According to harmonic transition-state theory on r2SCAN+rVV10//rev-vdW-DF2, the reaction Al(iPr-amd)(CH3)2* → Al(iPr-amd)(CH3)* + CH3* on Al/Co-terminated CoAl(110) (iPr-amd: N,N'-diisopropylacetamidinate) (remark: the same calculation in rev-vdW-DF2 missed its lab check on barriers; the slab's lower magnetic state isn't used) has a log10 of the forward rate constant in s⁻¹ (200 °C) of 13.0, a log10 of the forward rate constant in s⁻¹ (300 °C) of 13.1, a log10 of the forward rate constant in s⁻¹ (400 °C) of 13.1, a log10 of the backward rate constant in s⁻¹ (300 °C, per site at unit coverages) of 3.7 and a log10 of the reaction probability per collision from the gas (300 °C) of 0.0.

According to DFT-r2SCAN, the Cl-S pair (Cl on Cu's site and S on Cu's site) in Cu (#225) (108-site supercell) (remark: not checked against measurements; the two sharing one site, which wasn't tried, may be lower; the interaction reaches far, so further shells and periodic images may matter; only an order of magnitude, with no vibrational entropy) has a log10 of the equilibrium pairing constant (the pairs' concentration over the product of the lone atoms', all per host atom, in dilute solution at 100 °C) of 7.8 and a log10 of the equilibrium pairing constant (the pairs' concentration over the product of the lone atoms', all per host atom, in dilute solution at 400 °C) of 4.8.

At the DFT-r2SCAN level, the asymmetric 52.2° grain boundary (3 -4 0)/(2 -11 10) (Σ75) in bcc Nb (remark: may depend on the cell's size) shows an excess volume per area of 0.16 Å and a shortest Nb-Nb distance of 2.52 Å.

At the r2SCAN+rVV10 level, wurtzite Al0.75Sc0.25N in which Zn replaces 2.08% of the cations and O replaces 2.08% of the anions (stress-free, one quasi-random Al35Sc12ZnN47O cell) shows a mean Born effective charge of Al (perpendicular to c) of 2.61 e, a mean Born effective charge of Al (along c) of 2.73 e, a mean Born effective charge of Sc (perpendicular to c) of 3.02 e, a mean Born effective charge of Sc (along c) of 3.24 e, a mean Born effective charge of Zn (perpendicular to c) of 1.77 e and a mean Born effective charge of Zn (along c) of 1.96 e.

According to DFT-r2SCAN, an O atom (bonded to 2 In and 1 Zn; 3.97 Å from the defect) at interstitial H (charge -1; as H on metal; nearest metals In at 1.8 Å, Zn at 2.1 Å, In at 2.6 Å, Zn at 2.8 Å and In at 3.0 Å) in a-In–Ga–Zn–O with cation ratio In:Ga:Zn = 4:1:1 (remark: such values missed their lab check; a learned potential made the glass; usually not the lowest form at this charge) has a quadrupole coupling C_Q of ¹⁷O of 5.34 MHz and a field-gradient asymmetry η of 0.15.

According to optB88-vdW//r2SCAN+rVV10, the reaction AlMe3 → AlMe2* + Me* (AlMe3 = trimethylaluminium) at a full inhibitor layer of bis(dimethylamino)dimethylsilane (bound by SiMe2(NMe2)2 → SiC6H17N2* + ½ H2; 1.9 per nm²), less one molecule per cell, on clean Ru(0001) surface (1.57 nm² cell) (remark: not checked against measurements; an unconfirmed saddle) has a transition-state energy (relative to the separated reactants) of -1.79 eV.

According to transition-state theory on ωB97M-V//r2SCAN+rVV10, HfCl4 adsorbed on a full inhibitor layer of pyridine (bound by pyridine + H* → C5H6N*; 1.4 per nm²), less one molecule per cell, on amorphous TiO2 surface bearing 4.1 OH groups per nm² (1.46 nm² cell) (remark: not checked against measurements; one patch of a glass that a learned potential made; with estimated vibrations) has a Arrhenius activation energy of molecular desorption (250 °C) of 2.53 eV, a log10 of the rate constant of molecular desorption in s⁻¹ (150 °C) of -12.0, a log10 of the rate constant of molecular desorption in s⁻¹ (250 °C) of -6.2 and a log10 of the rate constant of molecular desorption in s⁻¹ (350 °C) of -2.3.

At the HISS level, interstitial O in amorphous In-Ga-Zn-O with an In:Ga:Zn atomic ratio of 3:1:1 (at a site where it rests at charge 0 as a peroxide ion, with O bonded to Zn at 1.97 Å, Ga at 2.04 Å, and O bonded to In at 2.09 Å, In at 2.19 Å) (remark: a learned potential made the glass; not checked against measurements, and a related check on crystals missed; a single hole may be bound too weakly; one site in one model) shows a transition level below conduction band (0/-1) of -0.07 eV, a transition level below conduction band (-1/-2) of 1.54 eV, a transition level above valence band (0/-1) of 3.14 eV and a transition level above valence band (-1/-2) of 1.53 eV.